DFT results

1. otherwise hydrogen-terminated 4H-SiC(11-20) surface, band of the C-Si stretch of SiH3 bonded to C (mixed with the motion of the slab's own bonds; one mode per cell) at the reacting site after the step SiH4(g) → SiH3* + H* (at two bonded surface atoms (bare Si and bare C)), 1.1 nm² cell: r2SCAN+rVV10 (remark: the product may have lower forms) share of the named motion in the band 40 %
2. HfC [Fm-3m, no. 225], iridium diffusion by exchange with a vacancy, on Hf's site, paired with a vacancy of Hf: RPBE on r2SCAN geometries (remark: not checked against measurements) solute-vacancy binding energy (positive if they attract) 1.31 eV
3. α-AlF3(01-12) carrying one AlF3 adspecies, ligand transfer F* + SnCl4 → Cl* + SnFCl3, which hands Cl to the added Al atom (originally bonded to 5 F), 1.92 nm² cell: ωB97M-V//r2SCAN+rVV10 (remark: not checked against measurements) adsorption energy before reaction (negative if bound) -1.41 eV, reaction energy (from the separated reactants to the separated products) 0.64 eV, reaction energy (from the separated reactants to the adsorbed products, before desorption) -1.32 eV, desorption energy of the gaseous product 1.96 eV
4. adsorbate-free Cu (100) facet, C atom (bonded to 3 H and C; one of 2 alike) of intact adsorbed acetylacetone (enol), coverage 0.99 per nm²: r2SCAN on r2SCAN+rVV10 geometries Bader charge of C (ground state) 0.01 e, Bader charge of C (with the core hole, counting its charge) -1.13 e, adsorbate's gain of Bader electrons with the core hole (which overstates the charge transfer) 0.65, range of the initial-state C 1s shifts over the like atoms (highest less lowest) 0.06 eV
5. amorphous InGaO_x (In/Ga = 2/1), O atom (bonded to 2 In and 2 Ga; 3.99 Å from the defect) at interstitial H (charge -1; as a hydroxyl; nearest metals In at 2.6 Å, In at 2.6 Å, In at 2.6 Å, Ga at 2.8 Å and In at 2.9 Å): DFT (r2SCAN) (remark: such values missed their lab check; a learned potential made the glass; it may ionize in a larger cell; metals trap two of the electrons, and in HSE06 such forms are almost never as stable as charge +1) quadrupole coupling C_Q of ¹⁷O 2.39 MHz, field-gradient asymmetry η 0.66
6. zinc-blende GaAs [F-43m], interstitial N, in its lowest form at each charge: hybrid DFT (HSE06) (remark: the spin is unsure) relaxation volume (charge +1, Fermi level at the valence band top) 12.3 Å³, relaxation volume (charge +1, Fermi level at the conduction band bottom) 31.2 Å³, slope of the formation energy with tensile biaxial strain in the (001) plane (charge +1, Fermi level at the valence band top, minimum over orientations) -140 meV/%, slope of the formation energy with tensile biaxial strain in the (001) plane (charge +1, Fermi level at the valence band top, maximum over orientations) 89 meV/%, slope of the formation energy with tensile strain under uniaxial stress along [110] (charge +1, Fermi level at the valence band top, minimum over orientations) -69 meV/%, slope of the formation energy with tensile strain under uniaxial stress along [110] (charge +1, Fermi level at the valence band top, maximum over orientations) 107 meV/%
7. a bilayer of HfSSe (S-Hf-Se from the bottom) on SnS2 midway between AbC AbC and AbC BcA stacking, sites lettered from the bottom, anions in capitals, strained to a common lattice: HSE06-D3(BJ) on r2SCAN+rVV10 geometries (remark: not checked against measurements) electrostatic potential step (vacuum above minus below) -13.7 mV
8. supported Ti_4 cluster on bare m-HfO2(-111), lowest form found, unreacted with the surface: rev-vdW-DF2 (remark: the same calculation in r2SCAN+rVV10 missed its lab check) energy per atom relative to the bulk metal 1.30 eV, binding energy per atom against free atoms (positive if bound) 4.08 eV
9. Mg3CdTe4 [P-43m], Sn on Te's site, an ordered alloy: hybrid DFT (HSE06) (remark: spin-orbit coupling matters here, and is left out; the host's gap may be too narrow) transition level above valence band (+4/+2) 0.46 eV, transition level below conduction band (+4/+2) 2.29 eV, transition level above valence band (+2/0) 1.00 eV, transition level below conduction band (+2/0) 1.75 eV, transition level above valence band (0/-1) 1.70 eV, transition level below conduction band (0/-1) 1.05 eV
10. amorphous InGaO_x (In/Ga = 1/5), O atom (bonded to 1 In and 2 Ga; 3.31 Å from the defect) at an O vacancy (charge 0; the missing O was bonded to 3 Ga; nearest metals Ga at 1.5 Å, Ga at 1.7 Å, Ga at 1.9 Å, Ga at 3.6 Å and Ga at 3.6 Å): DFT (r2SCAN) (remark: not checked against measurements; a learned potential made the glass; with the core hole its sign may differ) initial-state O 1s binding-energy shift (relative to its element's mean in the defect-free film) 0.22 eV, initial-state O 1s binding-energy shift (relative to the same atom without the defect) 0.27 eV
11. pristine β-Si3N4(0001), surface N atom (bonded to 2 Si, and to C of the adsorbate; 0.2 Å below the adsorbate-free surface's top heavy atom) beside intact adsorbed HCOOH, coverage 0.67 per nm²: r2SCAN+rVV10 (remark: the surface is metastable, as it has a lower form; at best metastable, as a reacted form is lower) shortest bond length N-Si 1.65 Å, longest bond length N-Si 1.78 Å, bond length N-C (to the adsorbate) 1.52 Å
12. acetylacetone (enol) adsorbed on α-cristobalite SiO2(101) with 4.9 Cl per nm², coverage 0.61 per nm², intact: r2SCAN+rVV10 deformation energy of the surface 0.04 eV, deformation energy of the adsorbate 0.02 eV, interaction energy of the deformed adsorbate and surface -0.54 eV, nonlocal dispersion term of the adsorption energy -0.34 eV